Computed values

Mn2Au3Ni3 (P-4m2)
functional: PBEsol
largest atomic spin magnetic moment: 3.838 Bohr magnetons

elpasolite CLLC
functional: PET-MAD-S 1.6 (machine-learned potential)
aggregate compressional wave velocity V_P: 3.252 km s⁻¹
transverse acoustic velocity v_T in polycrystalline form: 1.808 km s⁻¹
elastic-constant Debye temperature T_D: 191.4 K